Calculated properties

wurtzite GaN with 8.33% Zn and 8.33% Si on the cation sublattice, zero external stress, single Ga40Zn4Si4N48 SQS cell, lowest-lying free (unconstrained) switching path found, 48-f.u. cell; HSE06 on r2SCAN+rVV10 geometries; computed bandgap energy (at the transition state): 2.89 eV